{"compound": "rhombohedral Pt3 Sc4", "space_group": "R3̄m, rhombohedral", "method": "r2SCAN meta-GGA", "spectral width of the indefinite-permittivity range [eV]": 0.00, "⟨ε2^inter⟩ (800–2500 nm)": 37}
{"compound": "Sc6Sb2AsSe3", "space_group": "C2/m", "method": "r2SCAN meta-GGA", "volume-normalised absorption cross-section of a small spherical particle in water over 400–700 nm [μm²/μm³]": 14, "volume-normalised absorption cross-section of a small spherical particle in water over 700–1350 nm [μm²/μm³]": 13}
{"compound": "RbTe3O6F", "space_group": "R-3", "method": "r2SCAN meta-GGA", "EFG tensor eigenvalue Vzz for Rb [×10²¹ V/m²]": -1.49, "η of the EFG at Rb": 0.00, "absolute value of the nuclear quadrupole coupling constant of rubidium [MHz]": 4.80, "max. NQR freq. (Rb) [MHz]": 2.40, "EFG tensor eigenvalue Vzz for Te [×10²¹ V/m²]": -53.2, "η of the EFG at Te": 0.13}
{"compound": "orthorhombic H5 Li7 O1", "space_group": "Cmcm, orthorhombic", "method": "r2SCAN meta-GGA", "computed smallest valence-to-conduction band separation at the same k-point [eV]": 4.21}
{"compound": "CaCuW2O8", "space_group": "P-1", "method": "r²SCAN+U", "enthalpy of formation [eV/atom]": -2.24}
{"compound": "monoclinic C₂₂H₁₈Br₄O₄", "space_group": "C2/m, monoclinic", "method": "HSE06 hybrid DFT", "computed smallest valence-to-conduction band separation at the same k-point [eV]": 0.72, "computed band-gap energy (incl. SOC) [eV]": 0.71}
{"compound": "monoclinic ordered Ga₀.₅Al₀.₅", "space_group": "C2/m, monoclinic", "method": "r2SCAN meta-GGA", "absolute value of the nuclear quadrupole coupling constant of aluminum [MHz]": 2.29, "max. NQR freq. (Al) [MHz]": 0.666}
{"compound": "cubic Al12 Fe1", "space_group": "Im3̄, cubic", "method": "r2SCAN meta-GGA", "largest local spin moment inside an integration sphere [Bohr magnetons]": 1.53}
{"compound": "monoclinic Al8 Ge1 Ir2", "space_group": "C2/m, monoclinic", "method": "r2SCAN meta-GGA", "incompressibility [GPa]": 135}
{"compound": "orthorhombic ordered ScIn₀.₅Al₀.₅", "space_group": "Pmmm, orthorhombic", "method": "r2SCAN meta-GGA", "plasma energy ħω_p [eV]": 3.32, "Fermi velocity vF (rms) [×10⁵ m/s]": 4.12, "product of resistivity and mean free path [×10⁻¹⁶ Ω m²]": 20.3, "minimum plasma frequency [eV]": 2.67, "maximum plasma frequency [eV]": 3.71, "ρ0λ along the best axis [×10⁻¹⁶ Ω m²]": 17.5}
{"compound": "tetragonal Ga9 Ge2 Ni1 Sm2", "space_group": "P4/nmm, tetragonal", "method": "r2SCAN meta-GGA", "EFG tensor eigenvalue Vzz for Ni [×10²¹ V/m²]": -0.89, "η of the EFG at Ni": 0.00, "absolute value of the nuclear quadrupole coupling constant of nickel [MHz]": 3.47, "max. NQR freq. (Ni) [MHz]": 1.73}
{"compound": "orthorhombic Al2 Sn3 Sr3", "space_group": "Cmcm, orthorhombic", "method": "r2SCAN meta-GGA", "computed band gap [eV]": 0.00}